1. ZrBe5 (No. 191): r²SCAN E_form -0.3 eV/atom
2. C14 CeOs2: r²SCAN Ce 5d PDOS per atom integrated over occupied states 2.5, occupied Ce 5d band center relative to the Fermi level -2.92 eV, Ce 4f PDOS per atom integrated over occupied states 1.1, occupied Ce 4f band center relative to the Fermi level -1.02 eV, Os 5d PDOS per atom integrated over occupied states 6.8, occupied Os 5d band center relative to the Fermi level -2.92 eV
3. YCrTiO6 (Cc): r²SCAN+U bulk modulus B0 153 GPa
4. Ni3CuZn4 (No. 139): r²SCAN stiffness coefficient c11 221 GPa, stiffness coefficient c12 117 GPa, stiffness coefficient c13 143 GPa, stiffness coefficient c33 191 GPa, stiffness coefficient c44 106 GPa, stiffness coefficient c66 87.8 GPa
5. C15H11Cl2NO4 (P-1): r²SCAN+rVV10 electron effective mass at 9° from the b axis 12 m₀, me* (11° from a*) 20 m₀
6. C7H15BF3N3O3S (No. 2): r²SCAN+rVV10 computed smallest direct gap 5.18 eV
7. Sc2NiCuC (No. 123): r²SCAN principal EFG component Vzz at the Sc site -8.53 ×10²¹ V/m², EFG asymmetry parameter η at the Sc site 0.14, size of the Sc NMR quadrupolar coupling CQ 45.4 MHz, highest-frequency Sc NQR line 9.70 MHz, principal EFG component Vzz at the Ni site -6.13 ×10²¹ V/m², EFG asymmetry parameter η at the Ni site 0.00
8. La2Sc2O (No. 123): r²SCAN La 5d PDOS per atom integrated over occupied states 2.5, occupied La 5d band center relative to the Fermi level -1.11 eV, La 4f PDOS per atom integrated over occupied states 0.1, occupied La 4f band center relative to the Fermi level -1.17 eV, Sc 3d PDOS per atom integrated over occupied states 1.5, occupied Sc 3d band center relative to the Fermi level -1.02 eV
9. La7OsCl12 (No. 148): r²SCAN+rVV10 energy above the ground-state hull 82 meV/atom, E_coh 4.99 eV/atom, theoretical density 4.10 g/cm^3, formation energy with SOC -2.296 eV/atom
10. RbK2CuF8 (No. 10): r²SCAN size of the K NMR quadrupolar coupling CQ 1.97 MHz, highest-frequency K NQR line 0.988 MHz, principal EFG component Vzz at the Cu site -14.9 ×10²¹ V/m², EFG asymmetry parameter η at the Cu site 0.08, size of the Cu NMR quadrupolar coupling CQ 79.2 MHz, highest-frequency Cu NQR line 39.6 MHz
11. Zr5PdIn4 (P4/mmm): r²SCAN shortest Zr–Pd bond length 2.90 Å, shortest In–In bond length 3.14 Å, shortest Zr–In bond length 3.14 Å, shortest Zr–Zr bond length 3.14 Å
12. CaSc2S4 (No. 227): r²SCAN Sc 3d PDOS per atom integrated over occupied states 1.5, S 3p PDOS per atom integrated over occupied states 5.0, occupied S 3p band center relative to the valence band maximum -1.57 eV
13. ZnGe2F6 (C2/c): r²SCAN size of the Ge NMR quadrupolar coupling CQ 86.8 MHz, highest-frequency Ge NQR line 13.9 MHz
14. CaGa4S7 (No. 31): r²SCAN Ga 4s PDOS per atom integrated over occupied states 1.0, occupied Ga 4s band center relative to the valence band maximum -7.18 eV, Ga 4p PDOS per atom integrated over occupied states 1.7, S 3p PDOS per atom integrated over occupied states 4.7, occupied S 3p band center relative to the valence band maximum -1.92 eV
15. La3AgIn3Ge2 (No. 189): r²SCAN ε″ (interband, 0.5 eV) 42, ε″ (interband, 0.75 eV) 52, ε″ (interband, 1 eV) 36, ε″ (interband, 1.25 eV) 34, ε″ (interband, 1.5 eV) 27, ε″ (interband, 2 eV) 24
16. CaMnIrP2 (I-4m2): r²SCAN (remark: metallic, and in good metals electrons carry most of the heat) Pugh's ratio B/G 1.66, longitudinal sound velocity 5.20 km/s, shear wave velocity 3.01 km/s, Debye-averaged speed of sound 3.34 km/s, Debye temperature (ΘD) 395 K, minimal lattice thermal conductivity (k_min) 0.98 W/(m K)
17. Y2SnSe4 (No. 227): r²SCAN+rVV10 energy above the ground-state hull 84 meV/atom, E_coh 4.90 eV/atom, theoretical density 4.74 g/cm^3, formation energy with SOC -1.614 eV/atom
18. NbVF6 (No. 2): r²SCAN+U principal EFG component Vzz at the Nb site 12.0 ×10²¹ V/m², EFG asymmetry parameter η at the Nb site 0.59, size of the Nb NMR quadrupolar coupling CQ 92.6 MHz, highest-frequency Nb NQR line 15.0 MHz, principal EFG component Vzz at the V site -1.22 ×10²¹ V/m², EFG asymmetry parameter η at the V site 0.48
19. CoRuIr4 (No. 36): r²SCAN plasma energy 3.90 eV, √⟨v_F²⟩ 3.05 ×10⁵ m/s, electrical resistivity times electron MFP 10.8 ×10⁻¹⁶ Ω m², ħω_p,min 3.17 eV, largest principal plasma frequency 4.25 eV, resistivity scaling figure of merit ρλ for the best axis 9.35 ×10⁻¹⁶ Ω m²
20. Ti3MoZn2 (No. 65): r²SCAN shortest Ti–Mo bond length 2.66 Å, shortest Ti–Zn bond length 2.71 Å
21. Cu3Si (Cmmm): r²SCAN rigidity modulus 47.4 GPa, modulus of elasticity 129 GPa, Poisson's ratio (μ) 0.36, theoretical density 7.77 g/cm^3, K 158 GPa, universal elastic anisotropy index 4.2
22. BaCu(SeO4)2 (No. 2): r²SCAN+U size of the Cu NMR quadrupolar coupling CQ 125 MHz, highest-frequency Cu NQR line 62.6 MHz, principal EFG component Vzz at the Se site -2.30 ×10²¹ V/m², EFG asymmetry parameter η at the Se site 0.94
23. Y4N2Te2Se (No. 12): r²SCAN + spin-orbit coupling valence-band spin splitting Δv 0.00 meV, valence-band spin-splitting constant 0.00 eV Å, conduction-electron spin splitting 0.00 meV, conduction-band spin-splitting coefficient α 0.00 eV Å
24. Zr2Nb2Pd (No. 139): r²SCAN bare conduction-electron plasma energy Ep 4.72 eV, minimum unscreened plasma energy over polarizations 3.82 eV, lowest-energy plasmon 10.93 eV, negative of the ratio of the real to the imaginary part of the permittivity at 633 nm 0.27, solar absorptance αs (opaque) 35 %, visible light transmission (VLT) through a 10 nm film 18 %